DFT results

reconstructed OH-terminated a-InGaZnO4 surface, recoil ejection of Ga(OH) from the surface, 16.61 eV recoil of Ga(OH) as a whole along the outward surface normal, 3 Ga-O bonds to the surface, Ga 2.48 Å below the highest atom, 1.16 nm² cell, 0 K, single trajectory, departing fragment = kicked atoms plus any ligands still attached, minus any atoms that broke away
functional: r2SCAN molecular dynamics
remark: may be off, as the trajectory didn't conserve energy well; a learned potential made the glass
rise of the departing fragment (at 82.23 fs): 3.53 Å
rise of the departing fragment (at 100.23 fs): 4.01 Å
rise of the departing fragment (at 121.23 fs): 4.53 Å
rise of the departing fragment (at 143.43 fs): 5.00 Å
rise of the departing fragment (at 172.35 fs): 5.52 Å
rise of the departing fragment (at 205.35 fs): 6.00 Å